We ran PET-MAD-S 1.6 (machine-learned potential) on ordered Sc0.75Al0.25N in P21/m (-3.6% biaxial strain in the (001) plane) and found that its strain energy is 47.62 meV atom⁻¹ and its avg. in-plane stress (+ = tension) is -21.38 GPa.

When NiZn5O6 in P3m1 (+2% biaxial strain in the (0001) plane, other dimensions held) is calculated with CHGNet 0.3.0 (machine-learned potential), the strain energy is 8.125 meV atom⁻¹ and the avg. in-plane stress (+ = tension) is 5.104 GPa.

We ran PET-OMAD-S (machine-learned potential) on Al5InN6 in P31m (+1.5% biaxial strain in the (0001) plane) and found that its strain energy is 6.172 meV atom⁻¹ and its avg. in-plane stress (+ = tension) is 5.729 GPa.

We ran SevenNet-0 (machine-learned potential) on KLaRuO4 in I4mm (+3% biaxial strain in the (001) plane) and found that its strain energy is 10.24 meV atom⁻¹ and its avg. in-plane stress (+ = tension) is 3.562 GPa.

When Co4FePt3 in I4/mmm (+2% biaxial strain in the (001) plane) is calculated with EAM (force field), the strain energy is 2.338 meV atom⁻¹ and the avg. in-plane stress (+ = tension) is 1.336 GPa.

When Cd2ZnS2Se in I-4m2 (-1% biaxial strain in the (001) plane) is calculated with Stillinger-Weber (force field), the strain energy is 1.680 meV atom⁻¹ and the avg. in-plane stress (+ = tension) is -1.141 GPa.

When ZrSi5N8 in Pm (+1.5% biaxial strain in the (010) plane) is calculated with PET-OMAD-S (machine-learned potential), the strain energy is 7.038 meV atom⁻¹ and the avg. in-plane stress (+ = tension) is 6.402 GPa.

We ran PET-OMat-S (machine-learned potential) on NdRh3C in Pm-3m (-1.5% biaxial strain in the (001) plane) and found that its strain energy is 4.883 meV atom⁻¹ and its avg. in-plane stress (+ = tension) is -3.520 GPa.